First-principles data

near-interface V_N, SiO2 on the polar faces of GaN, 1.3 Å deep in GaN from interface 1, the Ga-polar (0001) face of GaN in contact with SiO2, 4-fold Ga coordinated
functional: hybrid DFT (HSE06)
remark: one site in one model; the defect moves or rebonds away from this site
total spin magnetisation in charge state 0: 1 Bohr magnetons
closest Ga–Ga distance across the vacancy at charge 0: 3.27 Å
maximum on-site spin moment from Hirshfeld partitioning, on Ga, charge state 0: 0.51 Bohr magnetons

(0001) face of 4H-SiC terminated by hydrogen, neutral O atom on C's site, periodic cell with a 0.98 nm² cross section
functional: r2SCAN+rVV10
remark: includes a rearrangement of the surface
change in the cell's outward dipole (with O in the second atomic layer, from the slab with O in the sixth atomic layer): -0.06 e Å
change in the cell's outward dipole (with O in the fourth atomic layer, from the slab with O in the sixth atomic layer): -0.02 e Å

isolated TiO2(001) slab of 6 cation layers cleaved from bulk anatase (I41/amd), 2×2 cell, with 1 × (O replaced by 2 F) on each face per 57 Å² cell
functional: r2SCAN+rVV10
remark: not checked against measurements
average surface M–O_3c bond length: 1.95 Å
mean Bader charge of 3-coordinate oxygen at the surface: -1.19 e

Σ3 asymmetric tilt grain boundary joining (11-1) and (-1-15) planes about a [1-10] tilt axis in CsCl-type NiAl
functional: DFT (r2SCAN)
radius of the largest interstitial hole, to the nearest nucleus: 2.03 Å

N_O in amorphous Ga-Zn oxide (Ga:Zn = 1:5), at an O position whose bonds measured 1.82 and 1.84 Å to Ga and 1.98 Å to Zn before the defect was introduced
functional: hybrid DFT (HSE06)
remark: a learned potential made the glass; not checked against measurements, and a related check on crystals missed; one site in one model
O-vacancy filling reaction energy vs. ½N2 (q_empty = 0, q_filled = -1, EF at CBM, favorable below zero): -0.41 eV
O-vacancy filling reaction energy vs. ½N2 (q_empty = +2, q_filled = -1, EF at CBM, favorable below zero): -0.69 eV

amorphous HfO2 with 6.7 OH per nm², C atom (bonded to 3 H and Al; 0.2 Å below the adsorbate-free surface's top heavy atom) of intact adsorbed AlMe2(OiPr), coverage 0.84 per nm²
functional: HSE06 ΔSCF on r2SCAN+rVV10 geometries
remark: not checked against measurements; one small patch, and a learned potential made the glass
C 1s XPS chemical shift vs. gas-phase DMAI (its C bonded to 3 H and Al): -1.77 eV

the Al vacancy on Al/Cu-terminated C2/m CuAl(001), ideal cut, lowest-energy termination, cell with β = 125°
functional: RPBE + transition-state theory with r2SCAN vibrations
remark: the same calculation in r2SCAN missed its lab check on pure metals' adatoms; its lowest form is Cu vacancy plus Cu on Al's site; a lower path may exist; an unusually large prefactor, for which the harmonic approximation is untested
decimal logarithm of the defect diffusivity in cm²/s for surface migration across [0-10] at 300 °C: -11.1
lg(δD) for surface mass transport, δD in cm³/s, T = 100 °C, across [0-10], stoichiometric crystal: -34.6
lg(δD) for surface mass transport, δD in cm³/s, T = 300 °C, across [0-10], stoichiometric crystal: -24.7
lg(δD) for surface mass transport, δD in cm³/s, T = 400 °C, across [0-10], stoichiometric crystal: -22.0

the gas-phase dissociative electron attachment e⁻ + CHF2I → CHFI + F⁻
functional: ωB97M-V//ωB97X-D3(BJ)
remark: not checked against measurements
0 K thermochemical threshold energy: 1.66 eV

[Cu(NO3)(H2O)3] dissolved in water, tetrahedral, singlet, ligand bound by 1 O; ligand, in any protonation state: nitrate
functional: ωB97M-V/SMD//B3LYP-D4 with no outer waters
Cu–O(ligand) WBI: 0.11
min. Cu–O(aqua) Wiberg bond order (WBO): 0.10
greatest Cu–Ow Wiberg index among the water ligands: 0.12

dissociation of adsorbed SiClCH3 into adsorbed CH3 and SiCl on Si-terminated ZrSi2(021) (lattice parameters c < a < b)
functional: rev-vdW-DF2
remark: not checked against measurements
reaction energy relative to isolated adsorbed species, without coadsorbate interactions: -0.55 eV

Si(001)–SiO2 interface model 3, Si atom (bonded to 1 O at 1.64 Å and 3 Si at 2.32 to 2.35 Å; 2.9 Å from the defect's centre; 2.4 Å into the Si from the interface) at a regular Si-Si bond with added F (charge +1; 0.6 Å into the Si from the interface) in a stack
functional: HSE06 ΔSCF
remark: atoms' shifts narrowly missed their lab check; one small model of the interface; the passivant doesn't stay bonded at the defect; the named bond stays whole, and another breaks; the frozen core made Si's shifts 12% too large in test molecules
ΔEB(Si 2p) relative to the same atom in the defect-free system: 0.38 eV

amorphous phase of In-Ga-Zn-O with 3:1:1 cation stoichiometry, O atom (bonded to 2 Ga and 1 Zn at 1.82 to 1.91 Å), pristine, quenched model 3
functional: DFT (r2SCAN)
remark: such values missed their lab check; a learned potential made the glass
oxygen-17 quadrupolar coupling C_Q: 4.56 MHz
electric-field-gradient (EFG) asymmetry η: 0.53

an O vacancy near the interface of amorphous Al2O3 on amorphous InGa3Zn2O8, 2.6 Å into the amorphous InGa3Zn2O8 from interface 1, at a site bonded to 1 Ga + 2 Zn
functional: hybrid DFT (HSE06)
remark: one site in one model; a metastable level; the glass itself may hold the carrier; this method missed its lab check; includes rebonding
vertical charge transition level above the VBM of amorphous InGa3Zn2O8 (charge +1 → 0): 3.42 eV
relaxation energy after the vertical transition from charge +1 to 0: 1.35 eV
vertical charge transition level above the VBM of amorphous InGa3Zn2O8 (charge 0 → +1): 0.58 eV
relaxation energy after the vertical transition from charge 0 to +1: 1.48 eV
1D configuration coordinate offset ΔQ, charge states +1/0: 12.4 amu^½ Å

amorphous In-Zn oxide (In:Zn = 1:3), O atom (bonded to 3 In and 1 Zn; 3.45 Å from the defect) at an O vacancy (charge 0; the missing O was bonded to 2 In and 2 Zn; nearest metals Zn at 1.5 Å, In at 1.9 Å, In at 2.4 Å, Zn at 2.6 Å and Zn at 3.0 Å)
functional: LAK on r2SCAN geometries
remark: such values missed their lab check; a learned potential made the glass; it may ionize in a larger cell; includes a lasting rearrangement of the glass
oxygen-17 quadrupolar coupling C_Q: 1.60 MHz

4H-silicon carbide, gold on the silicon site, Si(h) site, total magnetization 3 μ_B (q = 0) and 2 μ_B (q = -1)
functional: HISS
mass-weighted lattice relaxation ΔQ between the 0 and -1 charge states: 1.10 amu^½ Å
maximum atomic displacement between charge states 0 and -1: 0.06 Å

InGaZnO4 in the amorphous phase, O atom (neighbours Zn at 2.06 Å (which has 4 O), In at 2.11 Å (5 O), In at 2.15 Å (5 O), In at 2.24 Å (6 O); 2.32 Å from the defect) at an O vacancy (charge +2; the missing O was bonded to 2 In, 1 Ga and 1 Zn; nearest metals In at 2.3 Å, In at 2.3 Å, Zn at 2.5 Å, Ga at 2.9 Å and Ga at 3.2 Å)
functional: r2SCAN with half a core hole
remark: such values missed their lab check; a learned potential made the glass
ΔE_onset (O K-edge XAS, relative to the same atom without the defect): -0.31 eV
ΔE_centroid (O K-edge XAS, relative to the same atom without the defect): -0.43 eV

H interstitial in 2:3:1 (In:Ga:Zn) amorphous In-Ga-Zn oxide, S6 (174-atom structural model)
functional: HSE06 (relaxed in HSE06) + transition-state theory with r2SCAN prefactors
remark: a learned potential made the glass; the activation energy is too high, to judge by measurements
Arrhenius activation energy of the defect diffusivity (q = +1, 100–400 °C): 1.40 eV
log10 of the diffusion prefactor in cm²/s (charge +1, 100 to 400 °C): -2.3

Ga-doped monoclinic ZrO2 (P21/c) with Ga on 6.25% of cation sites and charge-compensating vacancies on 1.56% of O sites, film constrained in plane to the (001) net of the polar phase, biaxially strained by -2%, own lowest-energy orientation, alloy modeled by one Zr30Ga2O63 SQS
functional: r2SCAN+rVV10
crystal density: 5.939 g/cm^3
effective polar phonon frequency: 358 cm⁻¹

HfSi(210) surface reaction SiH2Cl2* → SiH2Cl* + Cl* (Si-terminated slab, cell edges b < c < a)
functional: harmonic transition-state theory on optB88-vdW//rev-vdW-DF2
remark: the same calculation in rev-vdW-DF2 missed its lab check on barriers; it probably has a faster way to split
log10 k_fwd (s⁻¹) at 200 °C: 10.3
log10 k_fwd (s⁻¹) at 300 °C: 10.7
log10 k_fwd (s⁻¹) at 400 °C: 10.9
log10(k_rev/s⁻¹) at 300 °C, per site at unit coverages: 5.0
log10 of the fraction of gas-phase collisions with the surface that lead to reaction at 300 °C: 0.0

Ni at the Σ11 (113)[1-10] STGB in fcc Rh, substitutional solute on the Rh site, 2.78 atoms nm⁻²
functional: DFT (LDA)
remark: the functionals differ on the solute's moment
μ(Ni solute): 0.00 Bohr magnetons

Ru(cyclo[C(CH2CH3)CCHCHCH])(EtCp) adsorbed on Ru(10-15)
functional: rev-vdW-DF2
sum of net atomic Bader charges over the adsorbate: -0.73 e
ΔWF on adsorption, 1.69 nm² per adsorbate: -0.89 eV
highest harmonic wavenumber of the adsorbate: 3108 cm⁻¹

aqueous cleavage of the Ge-N bond of Ge(OH)3-NHGeH3 (a cluster model of germanium oxynitride) by acid hydrolysis with H3O⁺, plus 3 explicit H2O, etchant conc. 1 M, proceeding associatively
functional: PBE0-D3(BJ)/SMD//B3LYP-D4
remark: this method missed its lab check; the change with temperature is unreliable
lg(k/s⁻¹) per bond from Eyring theory at 80 °C and c(etchant) = 1 mol/L: 6.3
lg(k/s⁻¹) per bond from Eyring theory at 160 °C and c(etchant) = 1 mol/L: 5.8

α-Al2O3 [R-3c], interstitial Ar
functional: hybrid DFT (HSE06)
remark: the carriers may be the host's own; a lower state may be missing; the host's gap may be too narrow; this method missed its lab check
(0/2-) level relative to the valence band maximum: 7.74 eV
(0/2-) level's depth below the conduction band minimum: 0.37 eV

(41-51) twinning boundary in the WC-type phase of WC
functional: DFT-PBEsol
remark: not checked against measurements
grain-boundary energy, γGB: 3.956 J/m2